Relaxed structures from a DFT study of Al on Si's site at the 90° Shockley partial in Si (Fd-3m)

They can include metastable forms and reference structures, such as a clean host or a free molecule. Learned potentials proposed many of the starting structures, and made any amorphous part.

The defect in the dipole's cell (AlSi575, charge -1), relaxed in r2SCAN:
576
Lattice="18.8433 -18.9121 -0.0004 21.0148 18.9121 -0.0003 0 0 15.3992" pbc="T T T"
Si 16.454 -12.989 0.049
Si 23.082 -12.99 0.046
Si 18.669 -12.201 0.041
Si 25.255 -12.156 0.038
Si 11.929 -9.851 0.033
Si 18.639 -9.84 -0.002
Si 14.168 -9.048 0.001
Si 9.705 -5.787 0.048
Si 30.716 5.789 0.042
Si 26.253 9.06 0.001
Si 28.493 9.858 0.033
Si 15.166 12.17 0.035
Si 21.751 12.214 0.04
Si 17.339 13.004 0.043
Si 23.967 13.002 0.049
Si 21.005 -16.15 0.104
Si 16.55 -15.35 0.093
Si 7.474 -6.655 0.053
Si 9.695 -3.371 0.069
Si 31.796 -2.881 0.107
Si 5.065 -2.746 0.111
Si 35.353 2.755 0.106
Si 8.647 2.898 0.13
Si 30.719 3.371 0.058
Si 4.338 3.57 0.103
Si 32.945 6.662 0.05
Si 17.238 15.358 0.098
Si 23.868 15.361 0.094
Si 19.415 16.164 0.102
Si 37.941 -0.391 0.194
Si 2.48 0.405 0.196
Si 4.737 -0.391 0.263
Si 35.682 0.398 0.256
Si 31.388 -0.595 0.421
Si 9.09 0.619 0.534
Al 29.096 -0.574 1.439
Si 11.359 0.628 1.424
Si 15.745 -0.397 1.69
Si 24.685 0.405 1.695
Si 26.361 -5.926 1.846
Si 26.45 -3.594 1.81
Si 13.15 -3.474 1.824
Si 19.907 -3.539 1.827
Si 28.659 -2.925 1.827
Si 15.451 -2.742 1.818
Si 22.144 -2.733 1.817
Si 22.422 -0.383 1.752
Si 18.007 0.394 1.752
Si 18.287 2.744 1.814
Si 24.975 2.751 1.82
Si 11.776 2.91 1.784
Si 20.523 3.55 1.826
Si 27.276 3.482 1.829
Si 13.991 3.595 1.802
Si 14.053 5.933 1.842
Si 15.293 -9.841 1.93
Si 21.944 -9.847 1.919
Si 28.52 -9.796 1.866
Si 17.525 -9.055 1.918
Si 24.138 -9.041 1.909
Si 30.735 -6.787 1.86
Si 17.562 -6.691 1.876
Si 24.162 -6.7 1.868
Si 13.085 -5.854 1.879
Si 19.795 -5.899 1.867
Si 20.631 5.91 1.866
Si 27.335 5.861 1.879
Si 16.259 6.703 1.865
Si 22.864 6.702 1.875
Si 9.685 6.8 1.861
Si 16.28 9.047 1.906
Si 22.897 9.065 1.917
Si 11.905 9.81 1.865
Si 18.476 9.855 1.916
Si 25.128 9.851 1.93
Si 17.691 -16.142 2.026
Si 19.888 -15.349 2.021
Si 13.086 -13.024 1.981
Si 19.783 -12.994 1.972
Si 15.313 -12.212 1.968
Si 21.98 -12.2 1.964
Si 10.813 -9.026 1.959
Si 10.827 -6.621 1.961
Si 32.913 -5.978 1.966
Si 6.317 -5.885 1.983
Si 32.852 -3.646 2.029
Si 6.244 -3.513 2.022
Si 34.982 -2.756 2.035
Si 8.465 -2.648 2.031
Si 31.946 2.644 2.02
Si 5.437 2.77 2.039
Si 34.167 3.514 2.019
Si 7.566 3.662 2.042
Si 7.507 5.993 1.969
Si 29.594 6.625 1.956
Si 29.608 9.031 1.958
Si 18.438 12.21 1.961
Si 25.104 12.221 1.968
Si 20.636 13.005 1.97
Si 20.531 15.361 2.019
Si 22.729 16.154 2.026
Si 1.409 -0.398 2.114
Si 39.015 0.41 2.111
Si 34.612 -0.409 2.212
Si 5.805 0.423 2.212
Si 32.323 0.301 2.343
Si 8.085 -0.31 2.393
Si 12.374 -0.305 3.419
Si 28.004 0.355 3.458
Si 25.739 -0.38 3.618
Si 14.668 0.404 3.59
Si 16.555 -3.539 3.749
Si 23.211 -3.525 3.746
Si 18.817 -2.751 3.747
Si 25.432 -2.732 3.718
Si 12.025 -2.647 3.74
Si 19.085 -0.399 3.683
Si 21.34 0.408 3.684
Si 14.998 2.747 3.718
Si 21.61 2.76 3.748
Si 17.221 3.538 3.743
Si 10.773 3.758 3.735
Si 18.638 -9.842 3.848
Si 25.224 -9.826 3.838
Si 27.42 -9.051 3.794
Si 20.852 -9.047 3.838
Si 14.199 -6.668 3.809
Si 20.887 -6.688 3.797
Si 27.424 -6.732 3.774
Si 29.65 -6.08 3.791
Si 16.453 -5.902 3.795
Si 23.1 -5.883 3.787
Si 29.649 -3.786 3.751
Si 28.371 2.675 3.774
Si 23.872 3.549 3.75
Si 17.324 5.895 3.784
Si 23.97 5.912 3.796
Si 10.779 6.063 3.773
Si 12.999 6.739 3.772
Si 19.539 6.7 3.795
Si 26.225 6.68 3.809
Si 13.001 9.058 3.793
Si 19.57 9.059 3.836
Si 15.198 9.835 3.836
Si 21.785 9.853 3.847
Si 16.551 -15.35 3.943
Si 16.453 -12.99 3.899
Si 23.081 -12.992 3.896
Si 18.668 -12.202 3.891
Si 25.254 -12.159 3.888
Si 11.928 -9.851 3.883
Si 14.167 -9.049 3.85
Si 7.474 -6.655 3.902
Si 9.705 -5.787 3.898
Si 9.696 -3.371 3.919
Si 30.714 3.375 3.912
Si 30.713 5.791 3.895
Si 32.944 6.661 3.9
Si 26.253 9.06 3.85
Si 28.493 9.858 3.882
Si 15.166 12.169 3.883
Si 21.752 12.214 3.889
Si 17.339 13.003 3.892
Si 23.967 13.002 3.898
Si 17.24 15.356 3.947
Si 23.869 15.361 3.943
Si 21.005 -16.151 3.953
Si 31.765 -2.893 3.969
Si 5.066 -2.746 3.96
Si 37.947 -0.391 4.044
Si 2.481 0.404 4.045
Si 35.355 2.755 3.955
Si 8.647 2.897 3.979
Si 4.338 3.568 3.953
Si 19.417 16.163 3.952
Si 4.738 -0.391 4.112
Si 35.69 0.401 4.106
Si 31.306 -0.613 4.349
Si 9.09 0.619 4.383
Si 29.04 -0.608 5.274
Si 11.359 0.628 5.273
Si 15.744 -0.397 5.539
Si 28.649 -2.897 5.634
Si 22.402 -0.382 5.613
Si 18.006 0.394 5.602
Si 24.656 0.408 5.554
Si 11.775 2.909 5.634
Si 28.52 -9.799 5.717
Si 30.743 -6.806 5.722
Si 17.56 -6.691 5.726
Si 24.166 -6.691 5.716
Si 13.085 -5.854 5.729
Si 19.793 -5.899 5.717
Si 26.371 -5.922 5.694
Si 26.434 -3.583 5.653
Si 13.149 -3.474 5.673
Si 19.903 -3.54 5.678
Si 15.45 -2.742 5.668
Si 22.139 -2.734 5.667
Si 18.286 2.743 5.664
Si 24.969 2.756 5.674
Si 27.264 3.512 5.692
Si 13.991 3.594 5.651
Si 20.522 3.55 5.676
Si 14.053 5.932 5.692
Si 20.63 5.91 5.715
Si 27.33 5.882 5.742
Si 16.259 6.702 5.714
Si 22.863 6.703 5.725
Si 9.686 6.797 5.711
Si 11.908 9.795 5.723
Si 13.088 -13.019 5.83
Si 19.785 -12.992 5.822
Si 15.315 -12.21 5.817
Si 21.982 -12.197 5.814
Si 15.293 -9.839 5.78
Si 21.947 -9.843 5.768
Si 17.525 -9.055 5.768
Si 10.813 -9.025 5.809
Si 24.143 -9.035 5.758
Si 10.827 -6.62 5.811
Si 32.916 -5.982 5.815
Si 6.318 -5.884 5.832
Si 7.507 5.992 5.819
Si 29.594 6.631 5.809
Si 16.281 9.046 5.755
Si 29.609 9.035 5.809
Si 22.897 9.066 5.767
Si 18.476 9.855 5.766
Si 25.128 9.852 5.779
Si 18.439 12.209 5.81
Si 25.105 12.222 5.817
Si 20.637 13.005 5.82
Si 17.694 -16.141 5.875
Si 19.89 -15.348 5.87
Si 32.854 -3.649 5.88
Si 6.245 -3.512 5.871
Si 34.984 -2.759 5.882
Si 8.466 -2.648 5.88
Si 31.952 2.656 5.869
Si 5.438 2.769 5.888
Si 34.174 3.52 5.866
Si 7.567 3.661 5.892
Si 20.533 15.361 5.868
Si 22.73 16.155 5.876
Si 1.412 -0.397 5.964
Si 34.613 -0.412 6.049
Si 39.019 0.411 5.961
Si 5.807 0.423 6.061
Si 8.086 -0.31 6.242
Si 32.326 0.313 6.209
Si 12.373 -0.305 7.268
Si 28.053 0.309 7.274
Si 25.753 -0.391 7.444
Si 14.666 0.404 7.439
Si 19.077 -0.399 7.537
Si 21.329 0.41 7.54
Si 27.423 -9.047 7.643
Si 20.887 -6.688 7.647
Si 27.426 -6.727 7.624
Si 29.645 -6.05 7.625
Si 16.453 -5.902 7.646
Si 23.102 -5.883 7.637
Si 29.647 -3.743 7.588
Si 16.553 -3.539 7.6
Si 23.207 -3.526 7.596
Si 18.814 -2.751 7.599
Si 25.429 -2.736 7.571
Si 12.025 -2.647 7.59
Si 14.997 2.747 7.568
Si 28.393 2.656 7.593
Si 21.606 2.762 7.6
Si 17.219 3.538 7.592
Si 23.867 3.553 7.603
Si 10.773 3.757 7.586
Si 17.324 5.894 7.633
Si 23.968 5.916 7.648
Si 10.78 6.062 7.625
Si 13.001 6.733 7.625
Si 19.538 6.7 7.644
Si 13.005 9.051 7.648
Si 16.454 -12.989 7.748
Si 23.083 -12.989 7.745
Si 18.67 -12.201 7.74
Si 25.256 -12.156 7.738
Si 11.928 -9.849 7.733
Si 18.639 -9.841 7.698
Si 25.227 -9.822 7.688
Si 14.168 -9.048 7.7
Si 20.853 -9.046 7.688
Si 14.198 -6.668 7.659
Si 9.705 -5.786 7.748
Si 30.715 5.795 7.745
Si 26.219 6.692 7.666
Si 19.57 9.059 7.685
Si 26.25 9.069 7.705
Si 15.199 9.834 7.686
Si 21.785 9.854 7.696
Si 28.493 9.861 7.733
Si 15.169 12.168 7.734
Si 21.753 12.214 7.738
Si 17.341 13.002 7.742
Si 23.967 13.003 7.747
Si 21.008 -16.149 7.803
Si 16.552 -15.349 7.791
Si 7.474 -6.653 7.752
Si 9.695 -3.37 7.769
Si 31.777 -2.887 7.82
Si 5.067 -2.746 7.809
Si 35.356 2.757 7.803
Si 8.647 2.897 7.83
Si 30.726 3.378 7.762
Si 4.34 3.57 7.803
Si 32.947 6.663 7.75
Si 17.24 15.355 7.797
Si 23.871 15.362 7.792
Si 19.417 16.163 7.8
Si 37.944 -0.391 7.888
Si 2.487 0.406 7.893
Si 35.683 0.4 7.949
Si 4.742 -0.39 7.962
Si 31.332 -0.607 8.212
Si 9.089 0.619 8.234
Si 29.065 -0.614 9.124
Si 11.359 0.627 9.123
Si 15.739 -0.397 9.39
Si 24.68 0.406 9.396
Si 26.374 -5.919 9.546
Si 26.437 -3.579 9.506
Si 13.148 -3.474 9.524
Si 19.904 -3.539 9.527
Si 28.655 -2.897 9.493
Si 15.449 -2.742 9.518
Si 22.141 -2.733 9.518
Si 22.415 -0.383 9.454
Si 17.998 0.395 9.453
Si 18.283 2.744 9.514
Si 24.973 2.753 9.52
Si 11.776 2.908 9.484
Si 27.276 3.485 9.528
Si 13.991 3.591 9.502
Si 20.518 3.552 9.527
Si 14.055 5.928 9.544
Si 15.294 -9.838 9.63
Si 21.949 -9.841 9.618
Si 28.521 -9.796 9.567
Si 17.526 -9.053 9.618
Si 24.145 -9.033 9.608
Si 30.737 -6.785 9.562
Si 17.561 -6.69 9.576
Si 24.168 -6.689 9.567
Si 13.085 -5.854 9.579
Si 19.794 -5.898 9.568
Si 20.628 5.912 9.566
Si 27.335 5.868 9.58
Si 16.26 6.7 9.564
Si 22.861 6.705 9.576
Si 9.687 6.8 9.561
Si 16.283 9.044 9.604
Si 22.895 9.069 9.618
Si 11.905 9.81 9.567
Si 18.478 9.854 9.615
Si 25.125 9.86 9.63
Si 17.696 -16.14 9.723
Si 19.892 -15.347 9.719
Si 13.09 -13.017 9.681
Si 19.787 -12.991 9.671
Si 15.317 -12.209 9.667
Si 21.984 -12.195 9.664
Si 10.813 -9.025 9.659
Si 10.827 -6.62 9.661
Si 32.918 -5.98 9.664
Si 6.317 -5.883 9.683
Si 32.856 -3.648 9.735
Si 6.244 -3.511 9.722
Si 34.987 -2.758 9.732
Si 8.466 -2.647 9.73
Si 31.957 2.657 9.722
Si 5.438 2.771 9.739
Si 34.178 3.522 9.716
Si 7.567 3.662 9.742
Si 7.508 5.994 9.669
Si 29.595 6.63 9.658
Si 29.608 9.035 9.658
Si 18.442 12.208 9.659
Si 25.103 12.228 9.668
Si 20.639 13.005 9.669
Si 20.536 15.36 9.715
Si 22.732 16.155 9.724
Si 1.416 -0.397 9.809
Si 39.026 0.413 9.801
Si 34.623 -0.41 9.9
Si 5.806 0.424 9.912
Si 8.086 -0.31 10.094
Si 32.339 0.317 10.073
Si 12.372 -0.305 11.12
Si 28.057 0.311 11.114
Si 25.757 -0.39 11.297
Si 14.666 0.403 11.291
Si 16.554 -3.539 11.45
Si 23.21 -3.525 11.447
Si 18.816 -2.75 11.448
Si 25.433 -2.734 11.426
Si 12.024 -2.647 11.441
Si 19.078 -0.398 11.381
Si 21.331 0.41 11.381
Si 14.997 2.746 11.42
Si 28.396 2.657 11.444
Si 21.607 2.761 11.446
Si 17.219 3.538 11.444
Si 10.773 3.758 11.435
Si 18.64 -9.839 11.548
Si 25.228 -9.82 11.538
Si 20.855 -9.045 11.538
Si 27.424 -9.044 11.494
Si 14.199 -6.667 11.509
Si 20.889 -6.686 11.497
Si 27.428 -6.723 11.476
Si 29.648 -6.046 11.477
Si 16.453 -5.901 11.495
Si 23.103 -5.882 11.488
Si 29.651 -3.739 11.451
Si 23.87 3.55 11.451
Si 17.324 5.895 11.485
Si 23.969 5.914 11.494
Si 10.78 6.063 11.474
Si 13 6.737 11.471
Si 19.538 6.701 11.496
Si 26.221 6.69 11.504
Si 13.003 9.057 11.491
Si 19.57 9.06 11.537
Si 26.251 9.067 11.547
Si 15.201 9.831 11.532
Si 21.784 9.855 11.548
Si 16.556 -15.346 11.64
Si 16.457 -12.987 11.598
Si 23.083 -12.989 11.596
Si 18.671 -12.199 11.59
Si 25.256 -12.155 11.588
Si 11.929 -9.849 11.583
Si 14.168 -9.048 11.55
Si 7.474 -6.653 11.602
Si 9.705 -5.786 11.598
Si 9.695 -3.37 11.619
Si 30.729 3.38 11.612
Si 30.717 5.796 11.594
Si 32.948 6.664 11.6
Si 28.493 9.861 11.582
Si 15.172 12.163 11.58
Si 21.752 12.215 11.59
Si 17.343 13.001 11.59
Si 23.966 13.004 11.6
Si 17.247 15.353 11.644
Si 23.869 15.363 11.644
Si 19.422 16.163 11.647
Si 21.006 -16.149 11.654
Si 31.782 -2.884 11.675
Si 5.066 -2.745 11.66
Si 37.961 -0.39 11.73
Si 2.48 0.405 11.745
Si 35.361 2.76 11.652
Si 8.647 2.898 11.679
Si 4.339 3.57 11.653
Si 4.737 -0.39 11.813
Si 35.713 0.406 11.787
Si 31.34 -0.602 12.068
Si 9.089 0.62 12.084
Si 29.068 -0.599 12.972
Si 11.359 0.628 12.974
Si 15.744 -0.397 13.24
Si 24.668 0.405 13.245
Si 22.408 -0.383 13.297
Si 18.006 0.394 13.302
Si 11.776 2.91 13.334
Si 28.521 -9.796 13.416
Si 30.74 -6.791 13.411
Si 17.562 -6.69 13.425
Si 24.171 -6.686 13.418
Si 13.085 -5.854 13.429
Si 19.795 -5.898 13.417
Si 26.377 -5.913 13.398
Si 26.446 -3.572 13.362
Si 13.149 -3.473 13.374
Si 19.906 -3.539 13.377
Si 28.663 -2.882 13.357
Si 15.45 -2.742 13.369
Si 22.142 -2.733 13.369
Si 18.286 2.744 13.364
Si 24.975 2.752 13.367
Si 27.271 3.503 13.371
Si 13.991 3.594 13.352
Si 20.522 3.55 13.376
Si 14.053 5.933 13.392
Si 20.631 5.91 13.416
Si 27.332 5.878 13.42
Si 16.259 6.703 13.415
Si 22.863 6.703 13.425
Si 9.686 6.8 13.41
Si 11.906 9.806 13.413
Si 13.093 -13.015 13.531
Si 19.786 -12.991 13.522
Si 15.318 -12.207 13.517
Si 21.983 -12.195 13.514
Si 15.295 -9.837 13.479
Si 21.95 -9.84 13.468
Si 17.527 -9.053 13.468
Si 10.814 -9.025 13.509
Si 24.145 -9.031 13.458
Si 10.827 -6.62 13.511
Si 32.921 -5.989 13.507
Si 6.317 -5.884 13.533
Si 7.507 5.994 13.519
Si 29.594 6.631 13.507
Si 16.281 9.047 13.456
Si 29.609 9.035 13.508
Si 22.896 9.066 13.467
Si 18.476 9.855 13.466
Si 25.128 9.852 13.48
Si 18.439 12.21 13.511
Si 25.104 12.222 13.518
Si 20.636 13.006 13.52
Si 17.692 -16.141 13.575
Si 19.89 -15.347 13.57
Si 32.866 -3.662 13.58
Si 6.244 -3.512 13.572
Si 34.991 -2.761 13.575
Si 8.465 -2.648 13.581
Si 31.964 2.66 13.569
Si 5.437 2.77 13.589
Si 34.181 3.526 13.565
Si 7.566 3.662 13.591
Si 20.532 15.362 13.568
Si 22.729 16.155 13.577
Si 1.408 -0.397 13.664
Si 34.655 -0.407 13.725
Si 39.014 0.411 13.66
Si 5.805 0.423 13.762
Si 8.085 -0.31 13.943
Si 32.4 0.328 13.893
Si 28.038 0.348 14.922
Si 12.374 -0.305 14.969
Si 25.765 -0.375 15.136
Si 14.668 0.404 15.14
Si 19.084 -0.399 15.233
Si 21.339 0.408 15.234
Si 27.423 -9.043 15.343
Si 20.889 -6.686 15.346
Si 27.43 -6.723 15.327
Si 29.65 -6.042 15.319
Si 16.454 -5.902 15.345
Si 23.104 -5.88 15.338
Si 29.661 -3.739 15.312
Si 16.555 -3.539 15.299
Si 23.219 -3.521 15.297
Si 18.817 -2.75 15.298
Si 25.443 -2.725 15.281
Si 12.025 -2.646 15.29
Si 14.998 2.748 15.268
Si 28.382 2.667 15.276
Si 21.611 2.76 15.296
Si 17.22 3.538 15.293
Si 23.873 3.548 15.3
Si 10.773 3.758 15.285
Si 17.324 5.895 15.334
Si 23.971 5.912 15.344
Si 10.779 6.063 15.323
Si 12.999 6.739 15.322
Si 19.539 6.7 15.345
Si 13.002 9.058 15.342
Si 25.227 -9.822 15.388
Si 20.854 -9.046 15.388
Si 14.199 -6.667 15.359
Si 26.225 6.681 15.357
Si 19.57 9.059 15.386
Si 15.198 9.836 15.386
Si 21.784 9.853 15.397
